First-principles data

We ran r²SCAN on K3GaTe3 [P21/c] and found that its r2SCAN phonon thermal conductivity in the a direction at 300 K from Boltzmann transport theory is 0.46 W m-1 K-1, its lattice contribution to the thermal conductivity along b at 300 K (Boltzmann transport, r2SCAN meta-GGA) is 0.39 W m-1 K-1, its c-axis κ_lat at 300 K from first-principles Boltzmann transport (r²SCAN) is 0.39 W m-1 K-1, its phonon MFP at 50% of cumulative κL at 300 K from the Boltzmann transport equation with r2SCAN is 16.1 nm, its average LTC at 300 K excluding isotope scattering, from r2SCAN Boltzmann transport calculations is 0.42 W m-1 K-1 and its Γ_4ph/Γ_total of heat-carrying phonons at 300 K (r2SCAN, BTE) is 9.7 %.
When inverse spinel Ga₂NiO₄ [Imma, No. 74] is calculated with r2SCAN+U, the cell volume per atom is 10.1 Å³ per atom.
We ran r²SCAN on Al₃PtMg₃Ge₂ [P6̄2m, No. 189] and found that its intermediate-to-maximum principal plasma frequency ratio is 0.71, its solar absorptance αs (flat surface) is 46 %, its T_vis (daylight, 10 nm thick film) is 14 %, its −Re(ε)/Im(ε) at a wavelength of 532 nm is 0.00, its R(532 nm) is 59 % and its difference in %R between polarizations (λ = 532 nm) is 2 points.
We ran HSE06 on TbBiO3 [R3c] and found that its formation energy from the elements is -2.35 eV atom⁻¹.